DFT results

We ran HSE on V_O near the amorphous-Al2O3/ZnO(11-20) interface (2.1 Å deep in the a-Al2O3 layer measured from interface 1, bonded to 3 Al) (remark: one site in one model; one charge is only metastable; a charge may be bound only by the small cell; this method missed its lab check; includes rebonding) and found that its vertical trap level above E_V of ZnO, charge state 0 → +1 is 1.73 eV, its E_rel (q: 0 → +1, after the vertical transition) is 1.52 eV and its mass-weighted displacement ΔQ between charge states +1 and 0 is 3.3 amu^½ Å.
When an O atom (in C3H9O4Si; bonded to 2 O) of the adsorbed product of the step O-SiMe2(OMe)* + O3 → O-SiMe(OMe)(OOOMe)* (earlier: SiMe2(OMe)2 binds at O-H and loses OMe as MeOH) on silanol-terminated SiO2 (α-cristobalite, (101) face) with 4.9 single ≡Si–OH sites per nm² (θ = 0.61 nm⁻²) is calculated with HSE06 ΔSCF on r²SCAN+rVV10 geometries (remark: its lab check passed, but had no case like this; the product may have lower forms; less sure, as electrons probably drifted into a level that the hole pulls down), the O 1s binding energy (referenced to the vacuum level of the adsorbate-free surface, calibrated to one measured line) is 541.06 eV and the E_B(O 1s) − E_B(substrate O 1s) is 3.11 eV.
When the aqueous etch step in which HF2⁻ breaks the Si-N bond of Si(NH2)2-NH in silicon nitride modeled as the ring cluster Si(NH2)2NH(SiH2NH)3 (3 additional explicit water molecules, 1 M etchant, associative mechanism) is calculated with ωB97M-V/C-PCM//B3LYP-D4 (remark: this method missed its lab check), the free energy of the product complex with respect to the isolated reactants at 25 °C is -43.8 kJ mol⁻¹.
When an O atom (bonded to H and C; donating an H bond to F) of intact adsorbed HCOOH on non-crystalline HfO2 carrying 6.7 fluorine atoms per nm² of surface (θ = 0.84 nm⁻²) is calculated with HSE06 ΔSCF on r²SCAN+rVV10 geometries (remark: its lab check passed, but had no case like this; one small patch, and a learned potential made the glass; the surface is metastable, as it has a lower form; at best metastable, as a reacted form is lower; a bond of the surface opens; less sure, as electrons probably drifted into a level that the hole pulls down), the O 1s binding energy (referenced to the vacuum level of the adsorbate-free surface, calibrated to one measured line) is 539.99 eV and the E_B(O 1s) − E_B(substrate O 1s) is 4.36 eV.
We ran r²SCAN+rVV10 on the reaction HCl(g) → HCl(surface, split or whole) on GaN(0001), with NH2 on three in four of the top Ga atoms and NH3 on the rest, after adsorbing 3.8 HCl per nm² (1.05 nm² cell) (remark: not checked against measurements; a rebuilt layer, which a real surface needn't reach; the polar slab has an unscreened field) and found that its ΔE_r averaged over coverage from 0 to this value is -1.52 eV and its average ΔE of reaction over the coverage range from 1.9 per nm² to the present coverage is -1.46 eV.
When N migration by the interstitial mechanism in Ti2AlC (P63/mmc) (in the fastest direction, within the (001) plane, under 1 bar each of NH3 and H2, as if the solution stayed dilute and no compound formed) is calculated with r²SCAN+rVV10 + harmonic transition-state theory on rescaled r²SCAN geometries and vibrations (remark: not checked against measurements; reaching this path from the most stable site may cost more; beyond the dilute limit, so only a formal value), the log10 P (permeability in atoms/m/s, T = 100 °C) is 17.0, the log10 P (permeability in atoms/m/s, T = 400 °C) is 20.1 and the log10 P (permeability in atoms/m/s, T = 800 °C) is 21.8.
When an ordered monolayer of the thiol C10H5F17S (R-SH → RS* + ½ H2, R = 1H,1H,2H,2H-perfluorodecyl) on adsorbate-free θ-phase TaN(0001) with Ta as the top layer (Γ = 3.36 molecules nm⁻², 1/cell) is calculated with r²SCAN+rVV10 on rev-vdW-DF2 geometries (remark: not checked against measurements), the work function of the bare surface is 5.25 eV.
We ran r²SCAN on an O atom (neighbours Zn at 1.94 Å (which has 4 O), Zn at 1.98 Å (4 O), Zn at 2.01 Å (4 O), Zn at 2.17 Å (5 O); 2.06 Å from the defect) at an O vacancy (charge +2; the missing O was bonded to 4 Zn; nearest metals Zn at 1.9 Å, Zn at 2.0 Å, Zn at 2.2 Å, Zn at 2.5 Å and Zn at 3.4 Å) in In-Ga-Zn oxide (amorphous, 1:1:4 metal atomic ratio) (remark: such values missed their lab check; a learned potential made the glass; includes a lasting rearrangement of the glass; the sign means little, as η is near 1) and found that its ¹⁷O quadrupolar coupling constant C_Q is -2.90 MHz and its quadrupolar asymmetry parameter η_Q is 1.